First-principles data

Compound	Space group	Theory	Calculated E$_{g}$ [eV]
NbBa$_{7}$Si$_{2}$N$_{9}$	P2$_{1}$/m	r2SCAN meta-GGA	1.27
GaLi$_{5}$O$_{4}$	Pbca	HSE06 hybrid DFT	5.71